Compound  Symmetry  System  Functional  Remark  Result
sublimation 1/2 Zn2(C5Me5)2(s) → ZnC10H15(g)  -  molecular solid, space group: P-1, formula units per primitive cell: 2  rev-vdW-DF2  this method missed its lab check on differences between like compounds; this functional's sublimation energies depend on the pseudopotentials  static sublimation energy (no vibrations) 218.3 kJ/mol; sublimation enthalpy at 298 K 212.6 kJ/mol
adsorbed F2 on hydroxylated anatase-TiO2(001), 4.7 terminal OH/nm²  -  molecular adsorption, coverage 0.78 nm⁻²  ωB97M-V//r2SCAN+rVV10  not checked against measurements; the real surface's reconstruction is left out; at best metastable, as a reacted form is lower in r2SCAN+rVV10  adsorption energy (negative if bound) 0.09 eV
SiO2 on strained Si0.75Ge0.25(110) lattice-matched in plane to Si  -  Si atom (bonded to 3 O at 1.63 to 1.64 Å and 1 Si at 2.55 Å; 1.4 Å from the defect's centre; 4.5 Å into the amorphous SiO2 from the interface) at an O vacancy (charge 0; 5.5 Å into the amorphous SiO2 from the interface) in a stack  HSE06 ΔSCF  atoms' shifts narrowly missed their lab check; one small model of the interface; the frozen core made Si's shifts 12% too large in test molecules  core-level Si 2p binding-energy shift (relative to the same atom without the defect) -0.57 eV
anatase-phase TiO2 with 1 Ca substituted for Ti and 1 O atom removed in a cell of 16 formula units  -  lowest in energy of the arrangements tried, cell shape and volume relaxed  r2SCAN+rVV10  this method missed its lab check; the rutile cell can't hold a distortion that may lower it; these methods wrongly put other TiO2 phases below rutile  energy relative to the rutile phase -31.8 meV per formula unit
slab model of the cubic ZrO2 (111) surface (Fm-3m, free-standing, 5 cation layers)  -  at -3% biaxial strain, bare, held to its symmetry  r2SCAN+rVV10  not checked against measurements; keeps its phase only while its symmetry is held  surface energy (mean of both faces, relative to the equally strained crystal) 1.00 J/m2; energy relative to the bulk monoclinic (P21/c) phase without strain 461.4 meV per cation; energy above the lowest structure found for this film 28 meV per cation; magnitude of the difference between its faces' vacuum levels 0.00 eV
tetragonal (P42/nmc) HfO2 doped with Mo on 6.25% of the cation sites and charge-compensating vacancies on 3.12% of the cation sites  -  fully relaxed, single Hf29Mo2O64 SQS  r2SCAN+rVV10  the tetragonal cell is distorted, and is tetragonal only on average  effective coordination number of Mo 4.6; mean bond length of Mo 1.842 Å; effective coordination number of Hf 6.6; mean bond length of Hf 2.129 Å; effective coordination number of O 3.1; mean bond length of O 2.097 Å
CuAu-I ordered InGaAs2  P-4m2  Sn on In's site, an ordered alloy, in its lowest form at each charge  DD-r2SCAN  not checked against measurements  lowest principal value of the elastic dipole (positive if it expands the crystal) (charge +1, Fermi level at the valence band top) -1.2 eV; middle principal value of the elastic dipole (positive if it expands the crystal) (charge +1, Fermi level at the valence band top) 2.1 eV; highest principal value of the elastic dipole (positive if it expands the crystal) (charge +1, Fermi level at the valence band top) 2.1 eV
bare W(110)  -  N atom (in C8H23N4Zr; bonded to 2 C and Zr) of reacted Zr(NMe2)4 (split into C8H23N4Zr (on W) and H (on W)), coverage 0.88 per nm²  r2SCAN ΔSCF on r2SCAN+rVV10 geometries  not checked against measurements; other products may be lower; the hole is probably overscreened in this small cell; a charge-transfer final state, so the main line may lie higher  core-level N 1s binding-energy shift (relative to N bonded to 2 C and Zr in gaseous Zr(NMe2)4, after adding the adsorbate-free surface's work function) 0.37 eV; final-state (screening) part of the N 1s shift (relative to N bonded to 2 C and Zr in gaseous Zr(NMe2)4, after adding the adsorbate-free surface's work function) -1.77 eV
gas-phase reaction Ge(iPr)Cl3 → GeCl3 + iPr  -  -  a collision-limit estimate on PBE0-D3(BJ)  not checked against measurements  log10 of an upper bound on the high-pressure rate constant in s⁻¹ (200 °C) -12.4; log10 of an upper bound on the high-pressure rate constant in s⁻¹ (300 °C) -6.8; log10 of an upper bound on the high-pressure rate constant in s⁻¹ (400 °C) -2.8
PSG with a 1:8 P:Si atomic ratio (modeled as Si32P4O74)  -  one HF molecule, guest in the most stable position of one cell, its centre 2.23 Å from the nearest atom of the empty glass, nearest guest–host pair H–O at 1.48 Å  rev-vdW-DF2 on r2SCAN+rVV10 geometries  not checked against measurements; the glass is a bond-switching model  solution energy (from the free gas, negative if bound) -0.55 eV
gas-phase DEA pathway from LaO(OH) to the fragment anion OH⁻ and its neutral counterpart LaO  -  -  ωB97M-V//ωB97X-D3(BJ)  not checked against measurements  thermochemical threshold energy at 0 K 3.09 eV
amorphous SiO2 surface with an OH density of 4.1 nm⁻²  -  MoO2Cl2 adsorbed on a full inhibitor layer of 1,3-diisopropylimidazol-2-ylidene (bound by IiPr + H* → C9H17N2*; 0.7 per nm²), 1.45 nm² slab cell, gas phase at 10 Pa  transition-state theory on ωB97M-V//r2SCAN+rVV10  not checked against measurements; one patch of a glass that a learned potential made; the slab has a lower form; with estimated vibrations  log10 of the equilibrium fractional coverage by the intact molecule, ignoring reactions (400 °C) -1.3
interstitial C at the Σ5 (310)[001] symmetric tilt grain boundary in fluorite CoSi2  -  solute concentration at the boundary of 1 atom/0.89 nm²  DFT-PBEsol  not checked against measurements; the fracture surfaces are metastable  Rice-Wang change in the work of separation per solute atom (negative if embrittling) (solute at its most stable site on either fracture surface) -0.53 eV
gaseous Mo(NtBu)Me  -  name: (tert-butylimido)(methyl)molybdenum  binary-encounter-Bethe (BEB) theory on Hartree-Fock orbitals with an ωB97M-V threshold  not checked against measurements; Hartree-Fock's electronic state may differ from DFT's  peak total electron-impact ionization cross section 20.6 Å²; electron energy at the peak of the ionization cross section 74 eV
amorphous In-Zn mixed oxide with a molar In-to-Zn ratio of 1:3  -  O atom (bonded to 2 In and 1 Zn at 1.95 to 2.25 Å), quenched, defect-free, sample ID 1  LAK on r2SCAN geometries  such values missed their lab check; a learned potential made the glass  quadrupole coupling C_Q of ¹⁷O -4.46 MHz
the gas-phase dissociative electron attachment e⁻ + CrO3 → CrO2⁻ + O  -  -  CCSD(T)//ωB97X-D3(BJ)  not checked against measurements; a large triples correction  thermochemical threshold energy at 0 K 2.44 eV